Calculated properties

| formula | space group | case | method | remark | result |
|---|---|---|---|---|---|
| SnGeO₄ | P2₁/c, #14 | (001) facet, thickness t = 7.5 Å | PBE | - | mean nearest-neighbor separation 1.902 Å; film thickness (nucleus to nucleus) 6.919 Å; closest atom–atom distance 1.807 Å |
| SnBi2SeS2 | Immm | - | PBE | doubtful: the cell and its end members may not have kept one structure | mixing energy relative to SnBi₂Se₃ and SnBi₂S₃ in the Immm structure 8.670 meV atom⁻¹ |